Calculated properties

delta′-NbN (P63/mmc), neutral N vacancy, 36-atom cell, Nb-rich | SevenNet-0 (machine-learned potential) | energy of formation: -0.49 eV
Hf2GeSiO8 (I-4, tetragonal), neutral hafnium vacancy (VHf) (site 2 of 2), 24-atom host supercell, chemical potentials taken from the elemental phases | SCAN (remark: doubtful: it includes the strain energy of another functional's geometry) | energy of formation: 19.47 eV
RuAl2 (I4/mmm, tetragonal), neutral antisite aluminum on the ruthenium sublattice (AlRu), biaxially strained by -0.5% in the (001) plane, supercell of 27 atoms, ruthenium-rich | MACE-MPA-0 (machine-learned potential) | energy of formation: 4.14 eV
TiCrC2 (R-3m), neutral Ti-on-Cr antisite, 28-atom cell, from the pure elements | PET-OMat-S (machine-learned potential) | energy of formation: -1.89 eV
GeSi2O6 (C2, monoclinic), neutral antisite germanium on the silicon sublattice (GeSi), 36-atom host supercell, chemical potentials taken from the elemental phases | GGA-PBEsol | energy of formation: 3.57 eV
Al4AsP3 (P-43m), neutral As interstitial, 32-atom cell, from the pure elements | r²SCAN (remark: doubtful: it includes the strain energy of another functional's geometry) | energy of formation: 4.06 eV
Ti2TaNbC4 (P2/m, monoclinic), neutral titanium vacancy (VTi) (site 2 of 2), 32-atom host supercell, chemical potentials taken from the elemental phases | AM05 (remark: doubtful: it includes the strain energy of another functional's geometry) | energy of formation: 7.10 eV
TiMoAl6 (C2/m, monoclinic), neutral aluminum vacancy (VAl) (next to 8 Al, 2 Mo and 2 Ti), 24-atom host supercell, chemical potentials taken from the elemental phases | PET-MAD-S 1.6 (machine-learned potential) | energy of formation: 1.74 eV
Y2BiO2 (I4/mmm, tetragonal), neutral yttrium self-interstitial (Y_i), 25-atom host supercell, chemical potentials taken from the elemental phases | GGA-PBE | energy of formation: 3.47 eV
GaAlNAs (P3m1), neutral As vacancy, 36-atom cell, from the pure elements | SevenNet-l3i5 (machine-learned potential) | energy of formation: -0.35 eV
SnGe (P3m1), neutral Ge vacancy (site 2 of 3), 24-atom cell, Ge-rich | r²SCAN (remark: doubtful) | energy of formation: 0.90 eV
rock-salt CsCl (Fm-3m, cubic), neutral chlorine self-interstitial (Cl_i), cesium-rich, 32 atoms/cell | GGA-PBEsol | energy of formation: 5.34 eV
B1 ZrN, neutral zirconium vacancy (VZr), zirconium-rich, 32 atoms/cell | GGA-PBE | energy of formation: 3.00 eV
Ti5CN4 (C2/m, monoclinic), neutral titanium vacancy (VTi) (next to 1 C and 5 N), 30-atom host supercell, chemical potentials taken from the elemental phases | PET-OMAD-S (machine-learned potential) | energy of formation: 4.45 eV
LaZn3Si2 (P6/mmm), neutral La vacancy, 36-atom cell, from the pure elements | GGA-PBE (remark: doubtful: it includes the strain energy of another functional's geometry) | energy of formation: 2.99 eV
SnSiO4 (P-421m, tetragonal), neutral silicon vacancy (VSi), 24-atom host supercell, chemical potentials taken from the elemental phases | GGA-PBEsol | energy of formation: 13.91 eV
spinel CdGa2O4 (Fd-3m, cubic), neutral antisite cadmium on the gallium sublattice (CdGa), 28-atom host supercell, chemical potentials taken from the elemental phases | GGA-PBE (remark: doubtful: it includes the strain energy of another functional's geometry) | energy of formation: 4.04 eV
Zr2GeSiS2 (P-4m2), neutral Zr vacancy, 24-atom cell, from the pure elements | GGA-PBE (remark: doubtful: it includes the strain energy of another functional's geometry) | energy of formation: 4.08 eV
BaFe2Al9 (P6/mmm, hexagonal), neutral aluminum self-interstitial (Al_i), 24-atom host supercell, chemical potentials taken from the elemental phases | revTPSS (remark: doubtful: it includes the strain energy of another functional's geometry) | energy of formation: 1.31 eV
Hf3ZrO8 (I-42m, tetragonal), neutral lithium interstitial (Li_i), 24-atom host supercell, chemical potentials taken from the elemental phases | SevenNet-0 (machine-learned potential) | energy of formation: 1.15 eV
Ti6Ni7Ga16 (Fm-3m, cubic), neutral nickel self-interstitial (Ni_i), 29-atom host supercell, chemical potentials taken from the elemental phases | DFT-LDA (remark: doubtful: it includes the strain energy of another functional's geometry) | energy of formation: -1.06 eV
LiCuO (Cmme, orthorhombic), neutral oxygen vacancy (VO), 24-atom host supercell, chemical potentials taken from the elemental phases | GGA-PBE | energy of formation: 3.96 eV
SnGe5Se6 (Pm, monoclinic), neutral selenium vacancy (VSe) (site 2 of 4), 24-atom host supercell, chemical potentials taken from the elemental phases | PET-MAD-S 1.6 (machine-learned potential) | energy of formation: 2.14 eV
Ge2Si (Pm, monoclinic), neutral silicon vacancy (VSi) (site 1 of 4), silicon-rich, 24 atoms/cell | GGA-PBEsol (remark: doubtful: it includes the strain energy of another functional's geometry) | energy of formation: 2.12 eV
C49 ZrSi2, neutral boron interstitial (B_i), silicon-rich, 30 atoms/cell | DFT-LDA (remark: doubtful: it includes the strain energy of another functional's geometry) | energy of formation: 2.37 eV
Hf3Zr2N5 (R-3m), neutral N vacancy (site 1 of 3), 30-atom cell, from the pure elements | optB88-vdW (remark: doubtful: it includes the strain energy of another functional's geometry) | energy of formation: 4.04 eV
WMoSi4 (P2, monoclinic), neutral tungsten vacancy (VW) (site 1 of 3), 36-atom host supercell, chemical potentials taken from the elemental phases | PET-MAD-S 1.6 (machine-learned potential) | energy of formation: 2.16 eV
In2Ga2AlAs5 (R3m, rhombohedral), neutral antisite gallium on the indium sublattice (GaIn) (site 1 of 2), 40-atom host supercell, chemical potentials taken from the elemental phases | GGA-PBE (remark: doubtful: it includes the strain energy of another functional's geometry) | energy of formation: -0.50 eV
TaPbS2 (P63/mmc, hexagonal), neutral antisite tantalum on the lead sublattice (TaPb), 32-atom host supercell, chemical potentials taken from the elemental phases | GGA-PBEsol (remark: doubtful) | energy of formation: 2.70 eV
MgBe2As2 (P-3m1), neutral Be-on-Mg antisite, 45-atom cell, from the pure elements | r²SCAN | energy of formation: 1.94 eV
Zr2S3Se (P3m1), neutral S vacancy (site 1 of 3), 24-atom cell, from the pure elements | DFT-LDA (remark: doubtful: it includes the strain energy of another functional's geometry) | energy of formation: 2.28 eV
rock-salt TiC (Fm-3m), neutral Ti vacancy, 32-atom cell, Ti-rich | r²SCAN | energy of formation: 9.19 eV